TASK predicts that tetragonal Al3P2As (space group P-4m2, No. 115) (under 2 GPa) has a computed direct band gap of 2.264 eV.

r2SCANh gives monoclinic SrH2PbO2BrCl (space group Cm, No. 8) a computed direct band gap of 4.463 eV.